{"formula": "Ga2SeS", "sg": "Imm2", "case": "isolated sheet, 1 layer", "xc": "r2SCAN+D3(BJ)", "calculated VBM–CBM gap [eV]": 2.70}
{"formula": "cesium rubidium bismuth sulfide CsRbBi2S4", "sg": "C2", "case": "(100) surface, 15.7 Å film", "xc": "DFT-LDA", "calculated VBM–CBM gap [eV]": 1.71}
{"formula": "lanthanum platinum aluminum silicide La2PtAl6Si4", "sg": "R-3m", "case": "(10-11) surface, 10.8 Å film", "xc": "HSE", "calculated VBM–CBM gap [eV]": 0.00}
{"formula": "lithium lanthanum germanide LiLaGe2", "sg": "Pnma", "case": "(001) surface, 16.2 Å film", "xc": "GGA-PBEsol", "calculated VBM–CBM gap [eV]": 0.00}
{"formula": "scandium telluride Sc2Te", "case": "thin (100)-oriented layer, about 8 Å thick, with Hf for the outermost Sc", "xc": "HSE", "calculated VBM–CBM gap [eV]": 0.00}
{"formula": "MgZn4Cd3S2Se2Te4", "sg": "P1", "xc": "HSE", "calculated VBM–CBM gap [eV]": 2.09}
{"formula": "LiYF4", "sg": "I41/a", "lab value": "band gap = 10.0 eV (scheelite)", "xc": "HSE06@PBE", "calculated VBM–CBM gap [eV]": 10.34}
{"formula": "Pd3Te2Se2", "sg": "Cm", "xc": "r²SCAN", "calculated VBM–CBM gap [eV]": 0.00}
{"formula": "LaIrAl2", "sg": "R3m", "case": "(11-20) surface, 6.5 Å film", "xc": "HISS+SOC", "calculated VBM–CBM gap [eV]": 0.00}
{"formula": "iron rhodium selenide FeRhSe2", "sg": "P-4m2", "case": "isolated sheet, 3 layers", "xc": "DFT-LDA", "calculated VBM–CBM gap [eV]": 0.00}
{"formula": "KZnP", "case": "(11-20) film, about 8 Å thick, with Rb for the outermost K", "xc": "HSE", "calculated VBM–CBM gap [eV]": 2.04}
{"formula": "cadmium zinc oxide CdZnO2", "sg": "C2/m", "xc": "HSE", "calculated VBM–CBM gap [eV]": 1.47}
{"formula": "Ti-Rh-Zn compound TiRhZn", "sg": "P-3m1", "case": "(11-20) surface, 6.5 Å film", "xc": "GGA-PBEsol", "calculated VBM–CBM gap [eV]": 0.00}
{"formula": "Hf4Ru3Ir", "sg": "I4/mmm", "case": "(100) surface, 4.6 Å film", "xc": "HISS", "calculated VBM–CBM gap [eV]": 0.00}
{"formula": "Sc5NO5 (100) surface", "sg": "C2/m", "case": "14.0 Å film", "xc": "HISS", "calculated VBM–CBM gap [eV]": 0.00}
{"formula": "Nb-Co-Al compound Nb2CoAl3", "sg": "P63/mmc", "case": "(10-10) surface, 8.9 Å film", "xc": "GGA-PBEsol", "calculated VBM–CBM gap [eV]": 0.00}
{"formula": "PuOBr (100) surface", "sg": "P4/nmm", "case": "10.1 Å film", "xc": "HSEsol", "remark": "doubtful", "calculated VBM–CBM gap [eV]": 2.40}
{"formula": "zirconium tin selenide ZrSnSe4", "sg": "P2/c", "case": "isolated sheet, 1 layer", "xc": "HSE06+D3", "calculated VBM–CBM gap [eV]": 1.21}
{"formula": "vanadium telluride V2Te3", "sg": "C2/m", "case": "isolated sheet, 1 layer", "xc": "HSE06+D3(BJ)", "calculated VBM–CBM gap [eV]": 0.00}
{"formula": "magnesium cadmium mercury selenide Mg4CdHgSe6", "sg": "P1", "xc": "MS0", "calculated VBM–CBM gap [eV]": 2.06}
{"formula": "La2SbSe (11-20) surface", "sg": "R-3m", "case": "8.9 Å film", "xc": "vdW-DF-cx", "calculated VBM–CBM gap [eV]": 0.00}
{"formula": "mercury zinc telluride Hg2Zn3Te5", "sg": "Cm", "case": "(010) surface, 8.8 Å film", "xc": "HSEsol", "calculated VBM–CBM gap [eV]": 1.91}
{"formula": "Pb2HgSnTeSe3", "sg": "Pm", "xc": "r2SCAN-L", "remark": "doubtful: the cells may differ in a second way, such as a distortion that only some of them made, so their differences needn't come from the stated change", "calculated VBM–CBM gap [eV]": 0.00}
{"formula": "tetragonal YOCl (100) surface", "case": "7.7 Å film", "xc": "HSE06@PBE", "calculated VBM–CBM gap [eV]": 6.01}